Computed values

Calculations on Sc3AsSe2 in Immm with r2SCAN (remark: 93% if the elements aren't told apart) yield a fraction of the Wulff shape covered by the predominant {hkl} family of 59 %.
With PBEsol, we obtain for CsLuSc2Zr2N6 in P-3m1 a fraction of the Wulff shape covered by the predominant {hkl} family of 81 %, an elongation of the Wulff polyhedron of 1 and a particle sphericity from the Wulff construction of 0.46.
With r2SCAN, we obtain for RbKSc18Zr8O4 in Pmm2 (remark: with most of the surface rearranged) a fraction of the Wulff shape covered by the predominant {hkl} family of 92 %, an equilibrium morphology flatness of 20.03, an elongation of the Wulff polyhedron of 1.05 and a particle sphericity from the Wulff construction of 0.29.
Calculations on RbSr2La2BiCu3O10 in P-1 with r2SCAN yield a fraction of the Wulff shape covered by the predominant {hkl} family of 85 %, an equilibrium morphology flatness of 9.78, an elongation of the Wulff polyhedron of 1.17 and a particle sphericity from the Wulff construction of 0.42.